{"formula": "a Si vacancy near the interface of SiO2 on relaxed Si0.25Ge0.75(001)", "case": "2.4 Å into the Si0.25Ge0.75 from interface 1, at a site bonded to 2 Ge + 2 Si", "xc": "HSE06 hybrid DFT", "remark": "one site in one model; one charge is only metastable; the defect moves or rebonds away from this site; its rebonding leaves an atom further out short of a bond; not converged with the cell's size; this method missed its lab check", "Fermi level position above the Si0.25Ge0.75 VBM where the stable charge state changes between -3 and -4 [eV]": 0.90, "distance below the Si0.25Ge0.75 CBM of the Fermi level at which charge states -3 and -4 have equal formation energy [eV]": -0.07, "ε(-3/-4) − E_VBM, a-SiO2 [eV]": 5.26, "depth of the (-3/-4) defect level below the conduction band edge of amorphous SiO2 [eV]": 2.22}